{"compound": "amorphous In-Ga-Zn oxide (In:Ga:Zn = 1:3:2)", "system": "random O atom, defect-free", "method": "LAK with a full core hole on r²SCAN geometries", "remark": "such values missed their lab check; a learned potential made the glass", "onset of the O K-edge absorption (where the cross-section reaches 0.25 Mb, with 1 eV broadening, calibrated to ZnO's measured peak, mean over the 4 sites where it's bonded to 1 Ga and 2 Zn) [eV]": 532.12, "onset of the O K-edge absorption (where the cross-section reaches 0.25 Mb, with 1 eV broadening, calibrated to ZnO's measured peak, mean over the 3 sites where it's bonded to 1 Ga and 3 Zn) [eV]": 532.39, "onset of the O K-edge absorption (where the cross-section reaches 0.25 Mb, with 1 eV broadening, calibrated to ZnO's measured peak, mean over the 4 sites where it's bonded to 2 In and 1 Ga) [eV]": 531.55, "onset of the O K-edge absorption (where the cross-section reaches 0.25 Mb, with 1 eV broadening, calibrated to ZnO's measured peak, mean over the 7 sites where it's bonded to 1 In and 2 Ga) [eV]": 532.30, "onset of the O K-edge absorption (where the cross-section reaches 0.25 Mb, with 1 eV broadening, calibrated to ZnO's measured peak, mean over the 5 sites where it's bonded to 1 In, 1 Ga and 1 Zn) [eV]": 531.92, "onset of the O K-edge absorption (where the cross-section reaches 0.25 Mb, with 1 eV broadening, calibrated to ZnO's measured peak, mean over the 3 sites where it's bonded to 1 In and 3 Zn) [eV]": 531.84}